Hf3NbN4 (C2/m), -1.2% biaxial strain in the (010) plane by PBEsol → N(E) within ~0.2 eV of E_F 0.317 states/eV per atom, total energy per atom referenced to zero strain 6.398 meV/atom, mean biaxial stress (tension positive) -7.332 GPa
Pd3PtAl3Ge (R3) by RPBE → N(E) within ~0.2 eV of E_F 0.225 states/eV per atom
Ge7C (#38) by PW91 → volume 20.8 Å³/atom
NaLiTi4O8 (F-43m) by PBE → theoretical density 3.660 g cm⁻³, average nearest-neighbor distance 2.027 Å, a-axis lattice constant 8.591 Å, ⟨d_NN⟩ (Na site, 4-fold coordination) 2.128 Å
Na4SiO4 (P-1), -3% uniaxial strain along [010] by PBE → total energy per atom referenced to zero strain 3.411 meV/atom, axial stress under uniaxial loading (tensile positive) -2.720 GPa
MgZnHf2O6 (#146), (0001)-plane biaxial strain: -2.4% by HSE06@PBE → calculated minimum direct band gap 6.687 eV
Pt6Si5 (#11), -3% strain along the [010] axis, no transverse cell relaxation by LDA → calculated E_g 0.00 eV
W2RuFe3 (#40) by PBEsol → volume 12.5 Å³/atom
potassium fluoride (#225), 5 GPa by PBE → calculated minimum direct band gap 6.861 eV; vs observed: KF (rocksalt, Fm-3m) at ambient pressure: band gap = 10.9 eV (80 K, direct, Γ15(3/2)-Γ1 interband threshold, optical absorption)
Al2Ga2SbBi3 (#6) by optB88-vdW → heat of formation 0.03 eV/atom
NiCu2Be (#123), at the lattice parameters of NiCu2Zn by PBE → average nearest-neighbor distance 2.544 Å, ⟨d_NN⟩ (Be site, 12-fold coordination) 2.568 Å
YCuF2Cl2 (#99) by PBE+D3(BJ) (remark: doubtful) → hole effective mass m_h* harmonically averaged over directions 1.061 m₀
Mg2GeSiO6 (#146), (0001)-plane biaxial strain: +1% by PBEsol → conduction-band effective mass 0.39 m₀
ordered Cd0.5Zn0.5Se (#164), at the lattice parameters of CdZnTe2 by r2SCAN+rVV10 → conduction-band effective mass 0.17 m₀
Zn2GeSiN4 (Pc), -1.5% biaxial strain in the (010) plane by PBEsol → d_max from Zn to its first coordination shell 2.031 Å, out-of-plane strain normal to (010) 1.022 %
Ti8Al2C3N3 (P-3m1) by PBEsol (remark: doubtful: the average over energy may be far from the value at the Fermi level itself, and can even change the other way) → N(E) within ~0.4 eV of E_F 0.436 states/eV per atom